Calculated properties

Calculations on the Kᵢ defect in ZnCd₄O₅ (R3m) with r2SCAN (remark: may include the filling of a band) yield a voltage for one added K atom of 1.12 V.
Calculations on the Kᵢ defect in NbSiO₄ (I4₁/amd) with r2SCAN yield a voltage for one added K atom of -4.94 V, a volume that one added K atom takes up of 27.6 Å³ and a change of the cell's net moment with one K atom added of 1 μB.